At the r2SCAN meta-GGA level, RbCrF3 (space group P3121) shows a formation energy of -2.9 eV per atom.
According to r2SCAN+U, SrTiF6 (space group Fm-3m, No. 225) has a formation energy of -3.9 eV per atom.
According to r2SCAN+rVV10, HgCdSe2 (space group R3m, No. 160) has a formation energy of -0.5 eV per atom.
According to r2SCAN meta-GGA, TlCdICl2 (space group Pnma) has a formation energy of -1.1 eV per atom.
At the r2SCAN+U level, CoF3 (space group Ccce, No. 68) shows a formation energy of -2.1 eV per atom. In experiments on CoF3 (R-3c), the formation enthalpy is -790 kJ/mol (298 K).
According to r2SCAN meta-GGA, Nb5Co9Ga3Ge2 (space group I-4m2) has a formation energy of -0.3 eV per atom.
At the r2SCAN meta-GGA level, Mn2FePd6Cu (space group I-4m2) shows a formation energy of -0.3 eV per atom.
At the r2SCAN meta-GGA level, CuMn3Ge4O12 (space group Immm, No. 71) shows a formation energy of -1.6 eV per atom.
According to GGA-PBE, LaMgNi (space group Pnma, No. 62) has a formation energy of -0.3 eV per atom.
According to r2SCAN meta-GGA, LiMn4N4 (space group I4/m, No. 87) has a formation energy of -0.5 eV per atom.
At the r2SCAN meta-GGA level, Ra2GdBiO6 (space group P63mc) shows a formation energy of -2.5 eV per atom.
At the r2SCAN+rVV10 level, CeCdF6 (space group P42/m) shows a formation energy of -3.4 eV per atom.
At the r2SCAN+U level, Cr4Ge2O9 (space group R32) shows a formation energy of -2.1 eV per atom.
According to optB86b-vdW, LaF3 (space group P6_3/mmc, No. 194) has a formation energy of -4.3 eV per atom. Experimentally, LaF3 (P-3c1) has a formation enthalpy of -4.402 eV/atom.
At the r2SCAN meta-GGA level, Rb2Sn4O7 (space group P-3, No. 147) shows a formation energy of -1.6 eV per atom.
At the r2SCAN meta-GGA level, Mo2ZnN (space group P6_3mc, No. 186) shows a formation energy of -0.2 eV per atom.
At the r2SCAN0 level, Cs2LiLuCl6 (space group Fm-3m, No. 225) shows a formation energy of -2.5 eV per atom.
According to r2SCAN meta-GGA, Gd15YO20Se4 (space group Pm, No. 6) has a formation energy of -3.5 eV per atom.
At the HSE06 hybrid DFT level, Cs2HgZnF6 (space group Fm-3m, No. 225) shows a formation energy of -2.4 eV per atom.
According to r2SCAN meta-GGA, MnCoNi (space group P4/nmm) has a formation energy of -0.1 eV per atom.
According to r2SCAN+rVV10, CaGe2Cl4 (space group P-3m1, No. 164) has a formation energy of -1.6 eV per atom.
According to GGA-PBE, double perovskite Cs2NaVCl6 (space group Fm-3m) has a formation energy of -1.7 eV per atom.
At the r2SCAN+rVV10 level, RbBF4 (space group I-42m, No. 121) shows a formation energy of -3.2 eV per atom. In experiments on RbBF4 (Pnma), the formation enthalpy is -3.247 eV/atom.
At the HSE06 hybrid DFT level, CaCd2Sb2 (space group P-3m1, No. 164) shows a formation energy of -0.6 eV per atom.
According to r2SCAN meta-GGA, BaZn(BO3)F (space group P-6, No. 174) has a formation energy of -2.8 eV per atom.
According to r2SCAN meta-GGA, Co13Ge3 (space group Pm-3m, No. 221) has a formation energy of 0.0 eV per atom.
According to r2SCAN+D4, Au3ScCl6 (space group C2/m, No. 12) has a formation energy of -1.1 eV per atom.
At the r2SCAN meta-GGA level, MnGeTe3 (space group P-31m, No. 162) shows a formation energy of -0.3 eV per atom.
At the GGA-PBEsol level, SrRh2GeAs (space group I4mm, No. 107) shows a formation energy of -0.8 eV per atom.
At the r2SCAN meta-GGA level, MoN (space group P-6m2, No. 187) (no spin) shows a formation energy of -0.5 eV per atom. In experiments on MoN (phase not stated), the formation enthalpy is -70 kJ/mol.
According to GGA-PBE, U3Bi2N2 (space group I4/mmm, No. 139) has a formation energy of -0.8 eV per atom.
At the r2SCAN+rVV10 level, BaIn2As2 (space group P6_3/mmc, No. 194) shows a formation energy of -0.8 eV per atom.